Relaxed structures from a DFT study of a vacancy of Te next to interstitial H in CdTe (F-43m)

They can include metastable forms, forms that only their symmetry keeps from distorting, and reference structures, such as a clean host or a free molecule. Many lattices were held, and may come from another functional. Learned potentials proposed many of the starting structures, and made any amorphous part.

A supercell with the defect (108 Cd, 1 H and 107 Te atoms, charge +1), relaxed in r2SCAN:
216
Lattice="0 0 19.6721 0 19.6724 0 -19.6724 0 0" pbc="T T T"
Cd -9.916 3.249 0.021
Cd -3.268 3.283 0.005
Cd -19.656 6.547 -0.002
Cd -6.583 6.542 0.004
Cd -16.397 9.833 0.004
Cd -9.832 9.828 0.01
Cd -3.276 9.803 0.01
Cd -6.506 13.066 0.005
Cd -0.017 13.086 0.002
Cd -16.457 16.353 0.039
Cd -3.245 16.368 0.025
Cd -9.427 15.989 0.404
Te -11.571 1.419 1.419
Te -18.032 1.631 1.631
Te -4.915 1.644 1.644
Te -14.737 4.893 1.623
Te -8.233 4.882 1.622
Te -1.632 4.919 1.642
Te -18.022 8.185 1.644
Te -11.475 8.192 1.639
Te -4.937 8.178 1.641
Te -14.758 11.473 1.648
Te -8.194 11.476 1.643
Te -1.648 11.453 1.649
Te -4.912 14.745 1.649
Te -14.759 17.994 1.612
Te -1.632 18.035 1.649
Te -18.079 14.724 1.669
Te -11.517 14.715 1.679
Te -8.142 18.073 1.678
Cd -9.916 0.022 3.249
Cd -13.09 3.153 3.153
Cd -16.381 -0.002 3.254
Cd -3.268 0.006 3.282
Cd -19.665 3.277 3.276
Cd -6.577 3.276 3.275
Cd -16.375 6.538 3.273
Cd -9.851 6.535 3.279
Cd -3.283 6.551 3.279
Cd -19.666 9.821 3.285
Cd -13.117 9.825 3.278
Cd -6.563 9.823 3.288
Cd -16.405 13.105 3.289
Cd -9.835 13.072 3.322
Cd -3.275 13.097 3.296
Cd -13.137 16.417 3.314
Cd -6.506 16.387 3.328
Cd -0.017 16.391 3.307
Te -11.507 4.847 4.847
Te -14.737 1.624 4.893
Te -8.233 1.622 4.883
Te -1.632 1.642 4.919
Te -18.025 4.914 4.913
Te -4.931 4.909 4.909
Te -14.749 8.185 4.916
Te -8.214 8.182 4.914
Te -1.644 8.19 4.92
Te -18.031 11.463 4.931
Te -11.486 11.456 4.938
Te -4.928 11.466 4.927
Te -14.758 14.745 4.921
Te -1.648 14.744 4.94
Te -8.194 14.751 4.919
Te -18.015 18.031 4.905
Te -11.472 18.029 4.927
Te -4.894 18.043 4.943
Cd -6.583 0.004 6.541
Cd -16.375 3.273 6.537
Cd -9.851 3.28 6.534
Cd -13.099 6.525 6.523
Cd -19.656 19.67 6.546
Cd -3.283 3.28 6.55
Cd -19.668 6.554 6.553
Cd -6.562 6.554 6.553
Cd -16.381 9.828 6.565
Cd -9.836 9.819 6.574
Cd -3.279 9.83 6.563
Cd -19.666 13.108 6.572
Cd -13.117 13.115 6.568
Cd -6.563 13.105 6.571
Cd -16.397 16.39 6.561
Cd -9.832 16.384 6.567
Cd -3.275 16.383 6.59
Cd -13.121 19.67 6.562
Te -18.022 1.644 8.185
Te -11.476 1.639 8.192
Te -4.936 1.641 8.179
Te -14.749 4.917 8.185
Te -8.214 4.915 8.182
Te -1.644 4.92 8.189
Te -18.033 8.197 8.196
Te -11.5 8.197 8.197
Te -4.929 8.197 8.197
Te -14.749 11.477 8.208
Te -8.214 11.479 8.212
Te -1.644 11.473 8.204
Te -18.022 14.75 8.208
Te -11.476 14.754 8.202
Te -4.936 14.752 8.215
Te -14.757 18.033 8.197
Te -8.2 18.033 8.197
Te -1.618 18.033 8.197
Cd -16.398 0.005 9.832
Cd -9.832 0.01 9.827
Cd -3.275 0.01 9.803
Cd -19.666 3.286 9.821
Cd -13.117 3.279 9.824
Cd -6.563 3.289 9.822
Cd -16.381 6.566 9.827
Cd -9.836 6.575 9.818
Cd -3.279 6.564 9.83
Cd -19.667 9.84 9.839
Cd -6.562 9.84 9.84
Cd -3.282 13.114 9.843
Cd -19.656 16.395 9.846
Cd -13.121 16.397 9.83
Cd -13.099 9.87 9.869
Cd -16.375 13.121 9.856
Cd -9.851 13.114 9.859
Cd -6.583 16.39 9.852
Te -14.758 1.649 11.472
Te -8.195 1.642 11.476
Te -1.648 1.649 11.454
Te -18.032 4.931 11.463
Te -11.487 4.939 11.455
Te -4.929 4.927 11.466
Te -14.749 8.208 11.477
Te -8.214 8.212 11.479
Te -1.644 8.204 11.474
Te -18.025 11.48 11.48
Te -11.507 11.546 11.546
Te -4.931 11.484 11.484
Te -14.737 14.77 11.5
Te -8.233 14.772 11.511
Te -1.632 14.752 11.474
Te -18.016 18.035 11.488
Te -11.473 18.038 11.467
Te -4.895 18.022 11.451
Cd -6.507 0.006 13.065
Cd -0.017 0.003 13.086
Cd -16.406 3.29 13.104
Cd -9.836 3.323 13.071
Cd -3.276 3.297 13.097
Cd -19.666 6.573 13.108
Cd -13.117 6.569 13.115
Cd -6.563 6.571 13.105
Cd -3.283 9.843 13.113
Cd -16.376 9.856 13.12
Cd -9.851 9.859 13.113
Cd -19.665 13.117 13.116
Cd -6.577 13.118 13.117
Cd -16.382 16.395 13.138
Cd -9.917 16.372 13.144
Cd -3.268 16.388 13.111
Cd -13.138 19.65 13.079
Cd -13.09 13.241 13.24
Te -4.914 1.648 14.745
Te -18.078 1.669 14.725
Te -11.518 1.679 14.714
Te -14.758 4.922 14.745
Te -1.648 4.94 14.745
Te -4.915 14.749 14.75
Te -8.144 17.992 14.716
Te -1.632 18.031 14.745
Te -8.195 4.918 14.751
Te -18.022 8.208 14.75
Te -11.475 8.202 14.754
Te -4.936 8.215 14.753
Te -14.737 11.5 14.77
Te -8.233 11.511 14.772
Te -1.632 11.474 14.752
Te -18.033 14.762 14.762
Te -14.758 18.07 14.781
Te -11.573 14.975 14.974
Cd -9.429 0.403 15.989
Cd -16.456 0.04 16.352
Cd -3.245 0.026 16.367
Cd -13.137 3.315 16.416
Cd -6.508 3.328 16.388
Cd -0.017 3.308 16.391
Cd -16.397 6.562 16.389
Cd -9.832 6.567 16.383
Cd -3.275 6.591 16.383
Cd -19.656 9.847 16.396
Cd -13.12 9.831 16.396
Cd -6.583 9.853 16.389
Cd -16.381 13.139 16.395
Cd -9.916 13.146 16.371
Cd -3.267 13.111 16.387
Cd -6.48 16.416 16.415
Cd 0 16.402 16.401
Cd -13.185 16.728 16.727
Te -14.758 1.612 17.995
Te -1.632 1.649 18.035
Te -18.016 4.906 18.031
Te -11.472 4.927 18.028
Te -4.895 4.942 18.043
Te -14.757 8.197 18.033
Te -8.2 8.197 18.033
Te -1.618 8.197 18.033
Te -18.016 11.488 18.035
Te -11.472 11.467 18.037
Te -4.894 11.451 18.022
Te -8.143 14.715 17.992
Te -1.632 14.745 18.031
Te -18.026 18.033 18.032
H -12.569 18.034 18.032
Te -4.85 18.033 18.033
Te -8.144 1.676 18.073
Te -14.758 14.782 18.07
Cd -13.187 19.341 19.34
Cd -13.137 13.08 19.648
Cd -6.48 19.65 19.65
Cd -16.382 3.256 19.67
Cd -13.121 6.563 19.669
Cd 0.001 19.664 19.663
